DFT results

Within OFR2, BaMg2CdGa (#107) is found to have a density of electronic states g(E) within roughly 0.2 eV on either side of the Fermi level of 0.616 states/eV per atom. Within DFT-LDA, CaLiYIn (#216) is found to have a density of electronic states g(E) within roughly 0.2 eV on either side of the Fermi level of 0.665 states/eV per atom and an average electron speed at the Fermi level of 3.458 10⁵ m/s. Within AM05, Mn2AlGe (I4mm) is found to have a density of electronic states g(E) within roughly 0.2 eV on either side of the Fermi level of 0.648 states/eV per atom and an average electron speed at the Fermi level of 1.958 10⁵ m/s. Ga4BP4Sb (R3m) (at 12 GPa) was studied in DFT-LDA, where its density of electronic states g(E) within roughly 0.2 eV on either side of the Fermi level equals 0.118 states/eV per atom. Within r2SCAN meta-GGA, ZnPt2In (#63) is found to have a density of electronic states g(E) within roughly 0.2 eV on either side of the Fermi level of 0.235 states/eV per atom. ScSn2 (#63) was studied in GGA-PBEsol, where its density of electronic states g(E) within roughly 0.2 eV on either side of the Fermi level equals 0.479 states/eV per atom. Within DFT-LDA, Ni4InGe3 (#229) is found to have a density of electronic states g(E) within roughly 0.2 eV on either side of the Fermi level of 0.499 states/eV per atom. Within HSE06 hybrid DFT, CoInSi (#11) (biaxial ε∥ = +3%, (010) plane) is found to have a density of electronic states g(E) within roughly 0.2 eV on either side of the Fermi level of 0.417 states/eV per atom, a strain energy per atom of 16.18 meV/atom and an average in-plane stress (tensile positive) of 5.436 GPa. Within r2SCAN meta-GGA, δ′-Ti2N (I41/amd) is found to have a density of electronic states g(E) within roughly 0.2 eV on either side of the Fermi level of 0.417 states/eV per atom. Hg4SSe2Te (#12) was studied in HSE06 hybrid DFT, where its density of electronic states g(E) within roughly 0.2 eV on either side of the Fermi level equals 0.281 states/eV per atom. Within WC, Ti4GaSnN2 (P-6m2) is found to have a density of electronic states g(E) within roughly 0.2 eV on either side of the Fermi level of 0.552 states/eV per atom. TiRuNiAl (#216) was studied in r2SCAN meta-GGA, where its density of electronic states g(E) within roughly 0.2 eV on either side of the Fermi level equals 0.720 states/eV per atom and its average electron speed at the Fermi level equals 3.359 10⁵ m/s. MoN (Pm-3m) was studied in GGA-PBEsol, where its density of electronic states g(E) within roughly 0.2 eV on either side of the Fermi level equals 0.386 states/eV per atom, its Drude plasma energy ħω_p averaged over directions equals 5.454 eV and its orientationally averaged ρλ figure of merit equals 9.528 10⁻¹⁶ Ω m². Within GGA-PBEsol, HfNbCS (#187) is found to have a density of electronic states g(E) within roughly 0.2 eV on either side of the Fermi level of 0.332 states/eV per atom, a shear modulus (VRH average) of 129.1 GPa, a Young's modulus E in the Hill approximation of 319.8 GPa, a second-order elastic constant C11 of 348.4 GPa, a second-order elastic constant C12 of 101.8 GPa and a second-order elastic constant C13 of 145.4 GPa. MgLaZnIn2 (#119) was studied in r2SCAN meta-GGA, where its density of electronic states g(E) within roughly 0.2 eV on either side of the Fermi level equals 0.274 states/eV per atom, its Drude plasma energy ħω_p averaged over directions equals 3.722 eV, its ab-plane unscreened plasma frequency equals 4.081 eV, its free-carrier plasma energy in the c direction equals 2.872 eV, its orientationally averaged ρλ figure of merit equals 26.51 10⁻¹⁶ Ω m² and its basal-plane resistivity scaling figure of merit (ρ0λ) equals 23.84 10⁻¹⁶ Ω m². ZrNbV2N4 (#25) was studied in TM, where its density of electronic states g(E) within roughly 0.2 eV on either side of the Fermi level equals 0.476 states/eV per atom.